DFT results

Task: estimate the PBE+U result for VTi3Li2O8 (P63mc, #186).
Answer: ΔE_f -3.1 eV per atom

Q: What does DFT (PBE) give for Li6In5Al (P3m1)?
A: The ΔE_f is -0.3 eV per atom.

Q: What does DFT (PBEsol) give for ordered Sn0.5Ge0.25Si0.25O2 (P2, #3)?
A: The ΔE_f is -2.0 eV per atom.

Task: estimate the DFT (PBEsol) result for CoPtCu (P3m1) (remark: not the ground state).
Answer: ΔE_f 0.0 eV per atom

Q: What does PET-MAD-S 1.6 (machine-learned potential) give for Lu4PN3 (Pm-3m, #221)?
A: The ΔE_f is -1.8 eV per atom.

Q: What does PW91 give for Ga3W (I4/mmm, #139)?
A: The ΔE_f is 0.2 eV per atom.

Task: estimate the DFT (PBE) result for MnFeF4 (Cmmm, #65).
Answer: ΔE_f -2.1 eV per atom

Task: estimate the DFT (PBE) result for W3Zr2NbN6 (P3m1, #156).
Answer: ΔE_f -0.6 eV per atom

Q: What does rev-vdW-DF2 give for ordered CdS0.5Se0.25Te0.25 (P4mm, #99)?
A: The ΔE_f is -0.5 eV per atom.

Q: What does r2SCAN meta-GGA give for Pd3Co7 (P3m1, #156) (remark: doubtful: it includes the strain energy of another functional's geometry)?
A: The ΔE_f is 0.1 eV per atom.

Q: What does DFT-LDA give for InSc2Y2N5 (R3m, #160) (remark: doubtful: it includes the strain energy of another functional's geometry)?
A: The ΔE_f is -1.7 eV per atom.

Task: estimate the PBE+U result for EuGeSi3O9 (P-6c2, #188).
Answer: ΔE_f -3.0 eV per atom

Task: estimate the DFT (PBEsol) result for PtHfSi (Pnma, #62).
Answer: ΔE_f -1.2 eV per atom

Q: What does DFT (PBE) give for Ni3PtGe2Si2 (Pm, #6) (remark: doubtful: it includes the strain energy of another functional's geometry)?
A: The ΔE_f is -0.4 eV per atom.

Q: What does r2SCAN meta-GGA give for Ti3V3GaGe (R3) (remark: doubtful: it includes the strain energy of another functional's geometry)?
A: The ΔE_f is -0.3 eV per atom.

Task: estimate the DFT (PBEsol) result for AlGa5P2As4 (R3, #146).
Answer: ΔE_f -0.4 eV per atom

Q: What does rev-vdW-DF2 give for WNbS4 (P-6m2, #187)?
A: The ΔE_f is -1.1 eV per atom.

Task: estimate the SevenNet-0 (machine-learned potential) result for GeSc2Te4 (R3m, #160) (remark: doubtful: it includes the strain energy of another functional's geometry).
Answer: ΔE_f -0.9 eV per atom

Q: What does DFT (PBEsol) give for rutile tantalum dioxide (remark: doubtful: it includes the strain energy of another functional's geometry)?
A: The ΔE_f is -2.7 eV per atom.

Q: What does DFT (PBE) give for Pb3Ga (Fm-3m, #225)?
A: The ΔE_f is 0.1 eV per atom.

Experiment gives NaOH (Cmcm) a formation enthalpy of -425.8 kJ/mol (298 K).
Q: What does r²SCAN+D4 give for NaOH (Pbcm)?
A: The ΔE_f is -1.5 eV per atom.

Task: estimate the DFT (PBE) result for SnPbPAs (R3m, #160).
Answer: ΔE_f 0.2 eV per atom

As measured, InSe (phase not stated) has a formation enthalpy of -28.2 kcal/mol, or -0.611 eV/atom (298 K, combustion calorimetry).
Task: estimate the DFT (PBE) result for indium monoselenide (I4/mcm, #140).
Answer: ΔE_f -0.4 eV per atom

Q: What does PET-OMat-S (machine-learned potential) give for PdCoSi2 (P21, #4)?
A: The ΔE_f is -0.4 eV per atom.